DFT results

formula & system & functional & remark & result \\
\hline
SiH$_{3}$Br(ads) → SiH$_{3}$(ads) + Br(ads) on the Mo(111) surface & - & harmonic transition-state theory on rev-vdW-DF2 & this method missed its lab check on barriers; it probably has a faster way to split; no saddle was found on the path & log10 of the rate constant of the forward reaction in s⁻¹ at 200 °C 13.0; log10 of the rate constant of the forward reaction in s⁻¹ at 300 °C 13.1; log10 of the rate constant of the forward reaction in s⁻¹ at 400 °C 13.1; base-10 logarithm of the per-site reverse rate constant in s⁻¹ at 300 °C and unit coverages -5.2; log10 of the fraction of gas-phase collisions with the surface that lead to reaction at 300 °C 0.0 \\
reaction Ru(chd)(CO)2* → Ru(CO)2* + chd* on Ru(10-15) & chd: 1,3-cyclohexadiene & harmonic transition-state theory on optB88-vdW//rev-vdW-DF2 & the same calculation in rev-vdW-DF2 missed its lab check on barriers; the barrier may be far too high, as the path may not begin at the reactant's lowest pose & log10 of the rate constant of the forward reaction in s⁻¹ at 200 °C 4.6; log10 of the rate constant of the forward reaction in s⁻¹ at 300 °C 6.2; log10 of the rate constant of the forward reaction in s⁻¹ at 400 °C 7.4; base-10 logarithm of the per-site reverse rate constant in s⁻¹ at 300 °C and unit coverages 3.2 \\